We ran HSE06-D3//r2SCAN+rVV10 on InMe3 adsorbed on α-cristobalite SiO2(101) with 4.9 single silanols per nm² (adsorbed without dissociation, 0.61/nm²) (remark: the same calculation in r2SCAN+rVV10 missed its lab check) and found that its adsorption energy, negative when adsorption is favourable is -0.90 eV.